Formula & Case & Functional & Remark & Thermochemical threshold energy at 0 K [eV] \\
\hline
Mo(CO)₂ + H⁻ channel of DEA to gaseous MoH(CO)₂ & - & r²SCAN-D4//ωB97X-D3(BJ) & not checked against measurements; a ground state's spin is unsure & 2.10 \\
the gas-phase dissociative ionization e⁻ + GaH(OH)2 → GaH(OH) + OH⁺ + 2 e⁻ & - & PBE0-D3(BJ)//ωB97X-D3(BJ) & not checked against measurements & 17.26 \\
dissociative ionization of gas-phase AlOF₂ by electron impact to give AlF₂⁺ + O + 2e⁻ & - & ωB97M-V//ωB97X-D3(BJ) & not checked against measurements & 13.21 \\
InCl(OH) + Cl⁻ channel of DEA to gaseous InCl₂(OH) & - & B2GP-PLYP-D3(BJ)//ωB97X-D3(BJ) & not checked against measurements & 0.14 \\
gas-phase dissociative ionization e⁻ + GaH(OtBu) → Ga(OtBu)⁺ + H + 2 e⁻ & - & ωB97M-V//ωB97X-D3(BJ) & not checked against measurements & 9.78 \\
the gas-phase dissociative ionization e⁻ + CF3CF=CH2 → CF3 + CH2=CF⁺ + 2 e⁻ & parent molecule: 2,3,3,3-tetrafluoropropene & B2GP-PLYP-D3(BJ)//ωB97X-D3(BJ) & this method's mean absolute error is over its lab check's limit & 13.27 \\
the gas-phase dissociative ionization e⁻ + SeI4 → SeI3⁺ + I + 2 e⁻ & - & CCSD(T)//ωB97X-D3(BJ) & not checked against measurements & 8.05 \\
the gas-phase dissociative ionization e⁻ + YOF → YF⁺ + O + 2 e⁻ & - & PBE0-D3(BJ)//ωB97X-D3(BJ) & not checked against measurements & 12.70 \\
gas-phase ion-pair formation e⁻ + Ta(NtBu)(NH2)2 → Ta(NH2)2⁻ + NtBu⁺ (rearranged) + e⁻ & - & r²SCAN-D4//ωB97X-D3(BJ) & not checked against measurements & 11.75 \\
Br⁺ fragment ion production via e⁻ + PtOBr → PtO + Br⁺ + 2e⁻ in the gas phase & - & r²SCAN-D4//ωB97X-D3(BJ) & not checked against measurements; a ground state's spin is unsure & 14.85 \\
the gas-phase dissociative ionization e⁻ + CH2NHMe → NHMe⁺ (rearranged) + CH2 + 2 e⁻ & parent molecule: methylaminomethyl radical & PBE0-D3(BJ)//ωB97X-D3(BJ) & not checked against measurements & 10.32 \\
FeBr(CO)₂ + Br⁻ channel of DEA to gaseous FeBr₂(CO)₂ & - & ωB97M-V//ωB97X-D3(BJ) & not checked against measurements; a ground state's spin is unsure & -0.46 \\